Computed values

- MnRu2 in No. 63: DFT-r2SCAN Curie Weiss temperature -236 K
- PdPtGa in No. 62: DFT-r2SCAN field gradient Vzz (Pt) -12.8 ×10²¹ V/m², field gradient's asymmetry (Pt) 0.42
- non-crystalline Al2HfO5, Cu atom occupying an Al site, mean across sites: DFT-HSE06 (remark: this method failed its lab check; a learned potential made the glass; only 1 of 6 sites gave a value) effective correlation energy U (charge 0) 0.43 eV
- Rb2K2OI2 in No. 139, Ba atom occupying a Rb lattice site, under the most favorable growth conditions for the defect: r2SCAN+rVV10 with HSE06 band edges (remark: further charges may be stable) formation energy with Fermi level in mid gap 0.61 eV